Compound & Symmetry & Case & Functional & Remark & Result & expt. \\
\hline
CdMn$_{2}$SiO$_{6}$ & P$\bar{3}$m1, No. 164 & - & LDA & not the ground state & maximum local spin moment 3.809 Bohr magnetons & - \\
Li2MnN2 & P-3m1 & +0.75% uniaxial strain along [1-100] & r2SCAN & - & maximum local spin moment 2.687 Bohr magnetons; strain energy 0.470 meV per atom; uniaxial stress (+ tensile, − compressive) 2.408 GPa & - \\
WCrO$_{6}$ & P4/mmm, No. 123 & biaxially strained by -1% in the (001) plane & r2SCAN & doubtful & maximum local spin moment 0.486 Bohr magnetons; strain energy 5.500 meV per atom & - \\
YCrCo8Si4 & I4/mcm & - & PBE & - & maximum local spin moment 1.020 Bohr magnetons & - \\
Ni$_{4}$VGeO$_{8}$ & Imm2, No. 44 & - & r2SCAN & - & maximum local spin moment 1.660 Bohr magnetons & - \\
VTaO$_{4}$ & P$\bar{4}$m2, No. 115 & - & PBEsol & - & maximum local spin moment 1.829 Bohr magnetons & - \\
BaCuNiF$_{7}$ & C2, No. 5 & - & PBE+U & - & maximum local spin moment 1.810 Bohr magnetons & - \\
FeNiO$_{2}$ & C2/m, No. 12 & - & PBEsol & - & maximum local spin moment 3.385 Bohr magnetons & - \\
VSbO$_{2}$F$_{2}$ & C2/c, No. 15 & - & r2SCAN & - & maximum local spin moment 1.860 Bohr magnetons & - \\
Li$_{2}$MnFeO$_{4}$ & C2/c, No. 15 & - & r2SCAN & - & maximum local spin moment 4.080 Bohr magnetons & - \\
NaLi$_{2}$VO$_{3}$ & P4$_{2}$/mnm, No. 136 & - & r2SCAN & - & maximum local spin moment 1.700 Bohr magnetons & - \\
Mn9CdZn2O16 & C2 & - & PBE+U & - & maximum local spin moment 4.550 Bohr magnetons & - \\
CrNb$_{2}$O$_{7}$ & Cm, No. 8 & - & r2SCAN & - & maximum local spin moment 2.610 Bohr magnetons & - \\
ZnMnF$_{4}$ & P4/mmm, No. 123 & - & PBEsol+U & - & maximum local spin moment 4.718 Bohr magnetons & - \\
CaLaNi$_{2}$O$_{6}$ & Fm$\bar{3}$m, No. 225 & - & r2SCAN & - & maximum local spin moment 0.672 Bohr magnetons & - \\
Sr6Co3NiO12 & P1 & - & PBE+U & - & maximum local spin moment 2.700 Bohr magnetons & - \\
CsTiBr$_{3}$ & P6$_{3}$/mmc, No. 194 & - & PBEsol & doubtful: the k-mesh, or the interpolation on it, may be too coarse & maximum local spin moment 1.052 Bohr magnetons & - \\
Sr$_{2}$PbMnO$_{6}$ & P$\bar{3}$m1, No. 164 & - & mBJ & not the ground state & maximum local spin moment 2.702 Bohr magnetons & - \\
BeCo$_{2}$O$_{4}$ & Fd$\bar{3}$m, No. 227 & - & r2SCAN & - & maximum local spin moment 0.000 Bohr magnetons & - \\
manganese(II) selenide & R$\bar{3}$m, No. 166 & +2% biaxial strain parallel to (0001), zero out-of-plane strain & HSE06 & - & maximum local spin moment 4.493 Bohr magnetons & - \\
CsGaRe$_{2}$O$_{6}$ & P4/mmm, No. 123 & biaxially strained by -2% in the (001) plane & PBEsol & doubtful & maximum local spin moment 0.217 Bohr magnetons; strain energy 13.89 meV per atom & - \\
MnCdTe$_{2}$ & R3m, No. 160 & 0.5 GPa & PBEsol & not the ground state & maximum local spin moment 4.251 Bohr magnetons & - \\
La$_{3}$MnBr$_{3}$ & Pm$\bar{3}$m, No. 221 & AFM stacking of FM (111) layers & PBE & - & maximum local spin moment 3.159 Bohr magnetons; energy difference ΔE with respect to the ferromagnetically initialised state -159.7 meV per Mn atom & - \\
Cu$_{2}$FeInF$_{7}$ & Imma, No. 74 & - & r2SCAN & - & maximum local spin moment 3.720 Bohr magnetons & - \\
CrAsS$_{4}$ & - & nanosheet & PBE & not the ground state & maximum local spin moment 3.135 Bohr magnetons & - \\
Co$_{2}$InCrO$_{5}$ & P6$_{3}$/mmc, No. 194 & - & PBE+U & - & maximum local spin moment 3.070 Bohr magnetons & - \\
Sr$_{2}$MnFeO$_{6}$ & P4/mmm, No. 123 & - & HSEsol & - & maximum local spin moment 3.565 Bohr magnetons & - \\
manganese(II) sulfide & I$\bar{4}$m2, No. 119 & - & PBE+U & - & maximum local spin moment 4.418 Bohr magnetons & MnS (α, Fm-3m): ordered moment = 5 μB (for Mn, 4.2 K) \\
Mn2BO3F & Pnma & - & r2SCAN & - & maximum local spin moment 4.590 Bohr magnetons & - \\
Nb$_{3}$W$_{3}$Co$_{6}$Cu & Cm, No. 8 & - & AM05 & doubtful: the run may have ended in a false, metastable or unconverged electronic or spin state & maximum local spin moment 0.010 Bohr magnetons & - \\
BaMn7O12 & Im-3 & - & r2SCAN & - & maximum local spin moment 3.890 Bohr magnetons & - \\
MgFeF$_{4}$ & Cmmm, No. 65 & -0.75% uniaxial strain parallel to [001] & rSCAN & - & maximum local spin moment 3.728 Bohr magnetons; uniaxial stress (+ tensile, − compressive) -1.265 GPa & - \\